{"compound": "AuAsSe", "space_group": "P2_1/c", "method": "r2SCAN+rVV10", "elastic constant C46 [GPa]": -4.0}
{"compound": "Cu5P", "space_group": "Cmmm", "method": "r²SCAN", "interband contribution to ε_2 at 0.5 eV": 51, "interband contribution to ε_2 at 0.75 eV": 33, "interband contribution to ε_2 at 1 eV": 23, "interband contribution to ε_2 at 1.25 eV": 16, "interband contribution to ε_2 at 1.5 eV": 12, "interband contribution to ε_2 at 2 eV": 12}
{"compound": "K2PbBr4", "space_group": "Cmmm", "method": "r2SCAN+rVV10", "hole effective mass along the b axis [m0]": 2.8, "m*_h,∥c [m0]": 2.9, "hole effective mass along the a axis [m0]": 5.8}
{"compound": "La3Rh4Ga4", "space_group": "C2/m", "method": "r²SCAN", "maximum ρλ over the transport axes [×10⁻¹⁶ Ω m²]": 32.5}